Calculated properties

Formula	Symmetry	Case	Functional	Result
CsBC4N4	C2/c	Ge substituting for B, 1 in 4	r²SCAN	unit-cell edge length a 10.48 Å; cell parameter along the b axis 15.32 Å; lattice constant c 7.359 Å; mean dopant–neighbour distance over the 4 closest atoms 1.907 Å; ΔV/V (per-atom volumes) 2.764 %
tetragonal In2Cu3PdZr2	P-4m2	substitutional silver impurity at the indium site (Ag_In), sublattice concentration 1/8	r²SCAN	unit-cell edge length a 4.539 Å; lattice constant c 6.444 Å; mean dopant–neighbour distance over the 14 closest atoms 2.949 Å; ΔV/V (per-atom volumes) -0.655 %
tetragonal barium tetrafluorobromate (BaBr2F8)	I-4	-	r²SCAN	unit-cell edge length a 9.679 Å; lattice constant c 8.005 Å
chalcopyrite silver indium telluride	-	substitutional germanium impurity at the indium site (Ge_In), x_Ge = 25%	r²SCAN	unit-cell edge length a 6.506 Å; lattice constant c 12.78 Å; mean dopant–neighbour distance over the 4 closest atoms 2.769 Å; ΔV/V (per-atom volumes) -0.865 %